First-principles data

At the rev-vdW-DF2 level, the reaction Cu(hfac)* + H* → Cu* + Hhfac* on Cu(111) (Hhfac: hexafluoroacetylacetone (enol), hfac: hexafluoroacetylacetonate) (remark: this method missed its lab check; the saddle has no imaginary mode on a rigid slab; the saddle is only one stage's, and another may be higher; DFT didn't follow the whole path) shows an activation barrier with respect to the separately adsorbed reactants of 1.16 eV. At the rev-vdW-DF2 level, the reaction Ta(N(CH3)2)* → Ta* + N(CH3)2* on N-terminated ε-TaN(10-11) (remark: this method puts whole depositions too far uphill) shows an energy change of the surface reaction, each species adsorbed on its own of 0.39 eV. According to HSE06 (relaxed in HSE06), substitutional F at the O site in a-InGaZnO with In:Ga:Zn = 10:1:1 (O site, originally CN = 3 with r(O–In) = 2.09, 2.15, 2.18 Å) (remark: a learned potential made the glass; not checked against measurements; one site in one model) has a reaction energy E$_r$ for occupying the vacant O site from ½F$_2$ (charge state going from 0 to +1, electron chemical potential at the CBM, negative if downhill) of -4.73 eV and a reaction energy E$_r$ for occupying the vacant O site from ½F$_2$ (charge state going from +2 to +1, electron chemical potential at the CBM, negative if downhill) of -4.42 eV. At the r2SCAN meta-GGA level, L12 Al3Lu (space group Pm-3m) (remark: not checked against measurements) shows a Lu s contribution to the projected density of states at the Fermi level of 2 %, a PDOS_Lu-p(E$_F$)/ΣPDOS(E$_F$) of 1 %, a Lu d contribution to the projected density of states at the Fermi level of 39 %, an Al s contribution to the projected density of states at the Fermi level of 9 %, a PDOS_Al-p(E$_F$)/ΣPDOS(E$_F$) of 46 % and an Al d contribution to the projected density of states at the Fermi level of 3 %.